DFT results

DFT-PBEsol run on rock-salt SrTe (Fm-3m), at p = 0.5 GPa finished: electron effective mass m* = 0.33 m₀
mBJ run on N2 Si1 Zn1 (P3m1), (0001) in-plane biaxial strain of -1% finished: electron effective mass m* = 0.31 m₀
vdW-DF run on ordered Sc0.5In0.5N (P4/nmm) finished: electron effective mass m* = 0.34 m₀
DFT (LDA) run on hexagonal La2O2S (remark: doubtful) finished: electron effective mass m* = 0.96 m₀
LAK run on zinc-blende ZnTe finished: electron effective mass m* = 0.11 m₀ [experimental value: electron mass = 0.12 m_e (cubic (Td), single crystal)]
DFT (LDA) run on Ga1 N2 Y1 (P3m1), biaxially strained by -2.25% in the (11-20) plane, cell otherwise fixed finished: electron effective mass m* = 0.17 m₀
DFT-r2SCAN run on ZnO (F-43m), at 9 GPa finished: electron effective mass m* = 0.19 m₀ [experimental value: ZnO (wurtzite, P63mc) at ambient pressure: electron mass = 0.28 m_e (isotropic)]
DFT-PBEsol run on KMgH3 (Pm-3m) finished: electron effective mass m* = 0.35 m₀
GFN1-xTB (tight binding) run on C (Fd-3m), under uniaxial strain of +1.6% in the [001] direction finished: electron effective mass m* = 0.38 m₀ [experimental value: unstrained C (diamond, Fd-3m): electron mass = 0.386 m_e (single crystal, conductivity, time-resolved cyclotron resonance)]
DFT-PBE run on Be1 S2 Zn1 (P-4m2), under uniaxial strain of +0.5% in the [100] direction (remark: doubtful) finished: electron effective mass m* = 0.43 m₀
DFT-PBE run on B3 N2 P1 (I-4m2) finished: electron effective mass m* = 0.43 m₀
r²SCAN+D3(BJ) run on rock-salt KCl (Fm-3m), at 4 GPa finished: electron effective mass m* = 0.43 m₀ [experimental value: KCl (Fm-3m) at ambient pressure: electron mass = 0.922 m_e (polaron mass, low temperature, cyclotron resonance)]
DFT-PBEsol run on Al4PAs3 (R3m) finished: electron effective mass m* = 0.31 m₀
DFT-r2SCAN run on GaInN2 (R-3m), on the lattice of ScInN2 finished: electron effective mass m* = 0.07 m₀
DFT-r2SCAN run on wurtzite Si0.5Ge0.5 (P63mc), (0001) in-plane biaxial strain of -2.4% finished: electron effective mass m* = 0.26 m₀
DFT-PBEsol run on C1 Ge1 (R-3m) finished: electron effective mass m* = 0.29 m₀
WC run on fluorite CdF2 (Fm-3m), at p = 2.5 GPa finished: electron effective mass m* = 0.37 m₀ [experimental value: CdF2 (Fm-3m) at ambient pressure: electron mass = 0.4 m_e]
DFT-PBEsol run on In2AlP2Sb (I-4m2) finished: electron effective mass m* = 0.06 m₀
DFT-PBEsol run on InAlN2 (R-3m), +2.25% shear strain between [1-100] and [0001] (remark: doubtful) finished: electron effective mass m* = 0.32 m₀
PW91 run on zinc-blende GaP, at p = 0.5 GPa (remark: doubtful) finished: electron effective mass m* = 0.31 m₀ [experimental value: GaP (F-43m): electron mass = 0.25 m_e (n-type, cyclotron mass, B along [100], pulsed-field cyclotron resonance)]
DFT (LDA) run on B3 In1 N4 (P-43m) finished: electron effective mass m* = 0.94 m₀
DFT (LDA) run on I1 Rb1 (Pm-3m), using the CsI cell parameters finished: electron effective mass m* = 0.27 m₀ [experimental value: unstrained I1 Rb1 (Fm-3m): electron mass = 0.72 m_e (polaron mass, cyclotron resonance)]
non-SCC DFTB (tight binding) run on cubic BN, (001) in-plane biaxial strain of -1% finished: electron effective mass m* = 0.52 m₀
optB88-vdW run on zinc-blende BP, applied [110]–[001] shear of +3.38% finished: electron effective mass m* = 0.34 m₀ [experimental value: unstrained BP (zincblende, F-43m): electron mass = 0.67 m_e (300 K)]
DFT-PBEsol run on In1 Na1 O2 (R-3m), under uniaxial strain of +1% in the [0001] direction finished: electron effective mass m* = 0.27 m₀
DFT (LDA) run on tetragonal PbTiO3 (P4mm) (remark: doubtful) finished: electron effective mass m* = 0.67 m₀
mBJ run on Hf1 O1 S1 (P213) finished: electron effective mass m* = 1.07 m₀
PBE+D3 run on ordered Mg0.5Hg0.5S (P-4m2) finished: electron effective mass m* = 0.16 m₀
DFT-PBEsol run on zinc-blende GaAs (F-43m), +2.25% shear strain between [110] and [001] (remark: doubtful: the gap is so narrow that the bands may be inverted) finished: electron effective mass m* = 0.02 m₀ [experimental value: unstrained GaAs (F-43m): electron mass = 0.068 m_e (Γ valley)]
PBE+D3(BJ) run on rock-salt BaS (Fm-3m), +1% biaxial strain in the (001) plane (remark: doubtful) finished: electron effective mass m* = 0.43 m₀
DFT-PBEsol run on Rb2O6IBr (R3m) finished: electron effective mass m* = 0.60 m₀
DFT (LDA) run on hexagonal Na3Sb (P63/mmc), (0001) in-plane biaxial strain of -2% finished: electron effective mass m* = 0.08 m₀